Simulation summary

Hf3AuCu2Zn3 in P31m by DFT (LDA) => electronic density of states near the Fermi level (within about 0.4 eV) 0.603 states/eV per atom
Ta3Ir5 in Cmmm, silver substitutional on iridium (Ag(Ir)) (site 1 of 3), 1/20 substitution by TASK => electronic density of states near the Fermi level (within about 0.4 eV) 0.592 states/eV per atom